ωB97M-V/SMD//B3LYP-D4 with no outer waters predicts that [Co(C3H4N2)(OH)(H2O)4]⁺(aq) (octahedral, quartet, ligand bound by 1 ring N, protonated at ring N; ligand, in any protonation state: imidazole) has a Wiberg bond index (WBI) for Co–N(ligand ring) of 0.21, a bond order between cobalt and coordinated OH⁻ from Wiberg analysis of 0.33, a smallest WBI between Co and a coordinated water molecule of 0.12 and a largest Co–water Wiberg bond order of 0.13.
ωB97M-V/SMD//B3LYP-D4 with no outer waters gives [Co(C2H2N3)(H2O)5]⁺(aq) (octahedral, quartet, ligand bound by 1 ring N; ligand, in any protonation state: 1,2,3-triazole) a Wiberg bond index (WBI) for Co–N(ligand ring) of 0.25 and a Co–O(water) Wiberg bond order of 0.15.